DFT results

Q: What does G0W0 with the Wannier-Mott model (from r2SCAN) give for BaGe2As2 in P42mc, tetragonal (remark: with the binding by the Wannier-Mott model)?
A: The lowest direct exciton energy (G0W0+BSE) is 1.06 eV.

Task: estimate the G0W0 with the Bethe-Salpeter equation (from r2SCAN) result for strontium tetraborate (SrB4O7) in Pnma, orthorhombic.
Answer: lowest direct exciton energy (G0W0+BSE) 9.59 eV and calculated exciton binding energy E_b accounted for in the optical band gap 1.01 eV

Q: What does G0W0 with the Bethe-Salpeter equation (from r2SCAN) give for calcite-type aluminium orthoborate in R-3c, rhombohedral?
A: The lowest direct exciton energy (G0W0+BSE) is 8.28 eV and the calculated exciton binding energy E_b accounted for in the optical band gap is 1.33 eV.